{"compound": "RbBrCl2", "space_group": "P4/mmm", "method": "r2SCAN", "magnetization M [Bohr magnetons per atom]": 0.0}
{"compound": "Fe3Mn6Se10", "space_group": "C222", "method": "r2SCAN", "remark": "the magnetic order is undecided", "magnetization M [Bohr magnetons per atom]": 0.3}
{"compound": "Al2Ir3Mn", "space_group": "P-3m1", "method": "r2SCAN", "ΔHf [eV per atom]": -0.9}
{"compound": "ZrSc2CaN4", "space_group": "I4/mmm", "method": "r2SCAN", "ρ [g/cc]": 4.69, "energy relative to the most stable decomposition products [meV per atom]": 92, "cohesion energy [eV per atom]": 6.25}